DFT results

We ran r2SCAN on C substituting for O adjacent to a H interstitial defect (C$_{O}$–H$_{i}$) in monoclinic hafnium oxide (O site type: 3 × Hf at mean 2.08 Å, spin polarization 1 μB at q = +2 and 0 μB at q = +1) (remark: it has rearranged away from the named sites; one charge is never the lowest (negative U); the host also self-traps holes; such energies were too low in their lab check) and found that its vertical emission energy if radiative (hole capture at charge +1) is 0.65 eV and its vertical photoionization energy (hole release from charge +2) is 2.80 eV.

We ran transition-state theory on r2SCAN+rVV10 on tricarbonyl(trimethylenemethane)ruthenium adsorbed on SiO$_2$ (amorphous, dried, strained exposed Si, 1.4 free OH/nm²) (at a gas pressure of 10 Pa, in a 1.45 nm² simulation cell) (remark: not checked against measurements; one patch of a glass that a learned potential made; the slab has a lower form) and found that its log10 of the equilibrium fractional coverage by the intact molecule, ignoring reactions (250 °C) is -7.7.

We ran HSE06 on r2SCAN geometries on an O atom (bonded to 1 In, 1 Ga and 2 Zn; 2.86 Å from the defect) at interstitial H (charge -1; as a hydroxyl; nearest metals In at 2.6 Å, In at 2.7 Å, Ga at 2.8 Å, In at 2.8 Å and In at 3.0 Å) in amorphous InGaZnO$_4$ generated with a cooling rate of 270 K/ps (remark: such values missed their lab check; a learned potential made the glass; metals trap two of the electrons, and in HSE06 such forms are almost never as stable as charge +1; includes a lasting rearrangement of the glass) and found that its quadrupole coupling C_Q of ¹⁷O is -3.34 MHz.

When (cyclopentadienyl)tris(dimethylamido)hafnium adsorbed on a full inhibitor layer of trimethoxy(propyl)silane (bound by Si(nPr)(OMe)3 → SiC6H15O3* + ½ H2; 1.9 per nm²) on bare Ru(0001) (1.57 nm² cell) is calculated with r2SCAN+rVV10 (remark: not checked against measurements), the molecular adsorption energy (negative if bound) is -0.79 eV.

When Al(CH3)2Cl on mono-Cl-terminated Si(100)-2×1 (one Cl per dimer atom) (intact molecule, surface coverage 0.85 nm^-2) is calculated with rev-vdW-DF2//r2SCAN+rVV10 (remark: not checked against measurements; counts from the monomer, though the vapour can be largely dimers; at best metastable, as a reacted form is lower in r2SCAN+rVV10), the adsorption energy (negative if bound) is -0.36 eV.